Simulation summary

We ran hybrid DFT (HSE06) on S on N's site next to Zr on Al's site in wurtzite AlN [P63mc] (in its lowest form at each charge) (remark: a charge isn't stable at this strain; not checked against measurements) and found that its hydrostatic strain-induced shift in formation energy for charge state q = -1 at ΔV/V = +1.5%, with E$_F$ at the valence band maximum is -447 meV and its change in defect formation energy at +2% biaxial strain in the (001) plane for charge state -1, with the Fermi level at the VBM is -1017 meV.